Co3Al2GeO8 [Imm2], -2.25% uniaxial strain along [100]
functional: DFT-PBEsol
first-shell Ge bond distance (max.): 1.842 Å
average transverse strain: 0.604 %